First-principles data

WC gives Ga3P2As in P3m1 (-0.75% biaxial strain in the (0001) plane) a volume of 21.1 Å³/atom.
PBEsol predicts that ordered Al2Hf0.5Ti0.5O5 in Amm2 has a volume of 10.6 Å³/atom.